Simulation summary

formula; space group; method; r2SCAN band gap with spin-orbit coupling [eV]
Rb₂YP₂S₇; C2; r²SCAN + spin-orbit coupling; 2.55
Li4Ba2SrP4; Immm; r²SCAN + spin-orbit coupling; 0.72
Ag2SeO4; I-42m; r²SCAN + spin-orbit coupling; 0.49
kesterite CZTS; -; r²SCAN + spin-orbit coupling; 0.47